Computed values

We ran LAK with a full core hole on r2SCAN geometries on an O atom (of a hydroxyl; neighbours Zn at 2.02 Å (which has 4 O), Zn at 2.12 Å (4 O), In at 2.15 Å (5 O); H at 0.978 Å; 0.98 Å from the defect) at interstitial H (charge +1; as a hydroxyl; nearest metals Zn at 2.3 Å, Zn at 2.4 Å, In at 2.6 Å, Zn at 2.7 Å and Ga at 2.9 Å) in underdense amorphous InGaZnO4 of density 4.75 g/cm³ (remark: such values missed their lab check; a learned potential made the glass) and found that its shift in the O K-edge absorption threshold with respect to the same atom without the defect is 2.53 eV and its defect-induced shift of the same atom's O K-edge absorption centroid is 0.99 eV.